Crystal & Symmetry & System & Method & Remark & Result \\
\hline
ZrTeS4 & P2/m & sheet, 4 layers & r²SCAN+rVV10 & - & hole mass (harmonic mean over directions) 0.178 m_e \\
Zn$_2$PBr & I$\bar{4}$2d, No. 122 & - & PBEsol+D3(BJ) & doubtful & hole mass (harmonic mean over directions) 0.648 m_e \\
GaAl$_3$P$_2$Sb$_2$ & Cm, No. 8 & - & HSE06 & - & hole mass (harmonic mean over directions) 0.206 m_e; shear modulus (Hill average) 40.91 GPa; Young's modulus (Hill average) 102.5 GPa; Poisson's ratio (Hill average) 0.252; Vickers hardness (empirical estimate) 6.178 GPa; longitudinal speed of sound in a polycrystal 5.662 km/s \\
YCuO$_3$ & Pbcm, No. 57 & - & PBEsol & - & hole mass (harmonic mean over directions) 1.210 m_e; shear modulus (Hill average) 65.00 GPa; Young's modulus (Hill average) 169.2 GPa; Poisson's ratio (Hill average) 0.301; longitudinal speed of sound in a polycrystal 6.393 km/s \\